We ran r2SCAN+rVV10 on La6Ge3TeS2 (C2/m) and found that its occupied S 3p band center relative to the Fermi level is -3.59 eV.
We ran r2SCAN meta-GGA on AuPt2Mg6 (Immm) and found that its absorption cross section per unit volume of a small sphere in water from 400 to 700 nm is 18 μm²/μm³ and its absorption cross section per unit volume of a small sphere in water from 700 to 1350 nm is 3.9 μm²/μm³.
We ran r2SCAN meta-GGA on the 193Ir Mössbauer spectrum of IrMn2S4 (P4122) and found that its δ(Ir) relative to metallic Ir is -0.88 mm/s.
When NiFe3Sb2P6O24 (R3) is calculated with HSE06 hybrid DFT, the magnitude of the largest Fe magnetic moment within atomic spheres is 4.06 μB, the magnitude of the largest Ni magnetic moment within atomic spheres is 1.74 μB, the magnitude of the largest Sb magnetic moment within atomic spheres is 0.15 μB and the magnitude of the largest O magnetic moment within atomic spheres is 0.14 μB.
When CH2CoO3 (R-3) is calculated with r2SCAN+U+rVV10, the shear elastic modulus is 16.3 GPa, the Young's modulus E is 39.6 GPa, the Poisson's ratio is 0.22, the mass density is 2.70 g/cm³, the bulk modulus B is 23.0 GPa and the universal elastic anisotropy index is 0.28.
When alpha-AgVO3 (C2/c) is calculated with HSE06 hybrid DFT, the computed band gap Eg is 3.13 eV.
When SnYSe (I4/mmm) is calculated with r2SCAN+rVV10, the NN Sn–Sn separation is 2.86 angstrom and the shortest Y–Se distance is 2.94 angstrom.
We ran r2SCAN+rVV10 on HgLiSeI (Pmma) and found that its volume per atom is 30.1 Å³ per atom.
We ran r2SCAN+U on LiTl2Pu3O12 (C2/m) and found that its average partial charge on lithium by Bader partitioning is 0.92 e, its average partial charge on thallium by Bader partitioning is 0.86 e, its average partial charge on plutonium by Bader partitioning is 2.81 e and its average partial charge on oxygen by Bader partitioning is -0.92 e.
When Ra3As2O8 (R-3m) is calculated with HSE06 hybrid DFT, the computed min. direct gap is 6.04 eV, the computed SOC-corrected band gap is 5.74 eV and the computed min. direct gap (incl. SOC) is 5.96 eV.
We ran r2SCAN+U on ZnCo2SbO6 (P1) and found that its absolute value of the nuclear quadrupole coupling constant of antimony is 72.1 MHz and its highest-frequency Sb NQR line is 21.2 MHz.
We ran r2SCAN meta-GGA on V2In (I4/mmm) and found that its net magnetic moment μ is 0.00 μ_B/atom.
When Al10MgO16 (R3m) is calculated with r2SCAN meta-GGA, the Pugh's ratio B/G is 1.84, the compressional wave velocity is 9.92 km/s, the transverse sound velocity is 5.57 km/s, the average acoustic velocity is 6.20 km/s, the ΘD is 879 K and the theoretical minimum κL is 2.7 W/(m·K).
We ran r2SCAN meta-GGA on CaBa2Si2O6 (R-3m) and found that its electron density-of-states effective mass is 3.4 m_e, its effective DOS Nc (T = 300 K) is 1.6e+20 per cm³, its energy separation between the two lowest conduction bands is 0.00 eV, its effective hole mass is 1.3 m_e, its density-of-states mass md* for holes is 1.5 m_e and its Nv at 300 K is 4.5e+19 per cm³.
We ran r2SCAN meta-GGA on PtBiO3 (P21/m) and found that its electron effective mass along b is 0.96 m_e, its conduction-band effective mass at 2° from the a axis is 1.4 m_e and its electron effective mass in a direction tilted 2 degrees from the perpendicular to the ab plane is 5.2 m_e.
When Pd3ScGe2 (C2/m) is calculated with r2SCAN meta-GGA, the volume per atom is 16.8 Å³ per atom.
When Ti2CoAg2S6 (C2/m) is calculated with r2SCAN meta-GGA, the 4d orbital population per Ag atom (occupied states) is 9.8, the barycentre of the filled part of the Ag 4d band referenced to the valence band edge Ev is -4.12 eV, the 3d orbital population per Co atom (occupied states) is 7.6, the barycentre of the filled part of the Co 3d band referenced to the valence band edge Ev is -2.22 eV, the 3d orbital population per Ti atom (occupied states) is 2.6 and the barycentre of the filled part of the Ti 3d band referenced to the valence band edge Ev is -3.08 eV.
When Bi4Sc2Sr3 (C2/m) is calculated with r2SCAN+rVV10, the absorptive part ε2 of the interband dielectric function averaged from 800 to 2500 nm is 5.9.
We ran r2SCAN+U on PdNiSrO4 (Imma) and found that its saturation magnetic polarisation Js is 0.26 T.
We ran r2SCAN meta-GGA on Sr4Cu3In (Pmm2) and found that its absorption cross section per unit volume of a small sphere in water from 400 to 700 nm is 41 μm²/μm³ and its absorption cross section per unit volume of a small sphere in water from 700 to 1350 nm is 6.5 μm²/μm³.
When AlNb4 (Fmmm) is calculated with r2SCAN meta-GGA, the colour parameter L* is 82, the CIELAB a* (+ red, − green) is 0.00, the CIELAB yellow-blue coordinate b* is 5 and the CIELAB chroma is 5.
We ran r2SCAN meta-GGA on Li8Hg2In (R-3m) and found that its unscreened Drude plasma energy is 5.73 eV, its smallest principal value of unscreened ħω_p is 5.25 eV, its lowest plasmon frequency is 10.09 eV, its −Re(ε)/Im(ε) at a wavelength of 633 nm is 3.5, its solar energy absorption of an opaque layer is 19 % and its luminous transmittance T_lum for a 10 nm thin film is 63 %.
When GaPtU (P-62m) is calculated with r2SCAN meta-GGA, the shear elastic modulus is 50.7 GPa, the Young's modulus E is 134 GPa, the Poisson's ratio is 0.32, the mass density is 14 g/cm³, the bulk modulus B is 123 GPa and the universal elastic anisotropy index is 0.22.
When RhMgSr (I4/mmm) is calculated with r2SCAN meta-GGA, the shortest Mg–Rh distance is 2.67 angstrom and the shortest Sr–Rh distance is 3.22 angstrom.
We ran r2SCAN meta-GGA on Dy2CuGe6 (Amm2) and found that its dysprosium 5d density of states at the Fermi energy per eV per dysprosium atom is 0.28, its copper 3d density of states at the Fermi energy per eV per copper atom is 0.066, its germanium 4s density of states at the Fermi energy per eV per germanium atom is 0.024 and its germanium 4p density of states at the Fermi energy per eV per germanium atom is 0.17.
When MgCuCl3 (P21/m) is calculated with r2SCAN+rVV10, the electron density-of-states effective mass is 0.37 m_e, the effective DOS Nc (T = 300 K) is 5.7e+18 per cm³, the energy separation between the two lowest conduction bands is 1.15 eV, the effective hole mass is 3.4 m_e, the density-of-states mass md* for holes is 4.7 m_e and the Nv at 300 K is 2.6e+20 per cm³.
When MoUB4 (Pbam) is calculated with r2SCAN meta-GGA, the Fermi-level density of states is 0.45 per eV per atom.
We ran HSE06 hybrid DFT on YHgTc2O8 (P-3m1) and found that its computed Eg (one spin channel) is 2.02 eV.
When the 237Np Mössbauer spectrum of NpMgPbO6 (P-31c) is calculated with r2SCAN meta-GGA, the Np isomer shift relative to NpAl2 is -62 mm/s.
We ran r2SCAN+rVV10 on BiCeLiS4 (Imma) and found that its principal EFG component Vzz at the Bi site is 6.42 ×10²¹ V/m², its (Vxx − Vyy)/Vzz at the Bi site is 0.92, its absolute value of the nuclear quadrupole coupling constant of bismuth is 65.6 MHz and its highest-frequency Bi NQR line is 10.1 MHz.
When AuAgSe4 (P21/m) is calculated with HSE06 hybrid DFT, the computed min. direct gap is 1.20 eV, the computed SOC-corrected band gap is 0.44 eV and the computed min. direct gap (incl. SOC) is 1.22 eV.
We ran r2SCAN meta-GGA on PtRb2H6 (Fm-3m) and found that its pressure coefficient of the band gap dE_g/dP is -55.1 meV/GPa, its computed bandgap volume deformation potential αV is 0.89 eV, its computed volume deformation potential of the minimum direct band gap is 0.93 eV and its bulk modulus B is 16.2 GPa.